Simulation summary

perovskite SrZrO3 with 1 La for Sr and 1 Li for Sr in 8 formula units, lowest arrangement found, stress-free, space group Pm by r²SCAN+rVV10 (remark: not checked against measurements) → La effective coordination number 7.3, largest lanthanum shift from the ideal position 0.28 Å, mean lithium–ligand distance 2.152 Å, length of the shortest bond to any lithium atom 2.084 Å, Li effective coordination number 3.7, largest lithium shift from the ideal position 0.83 Å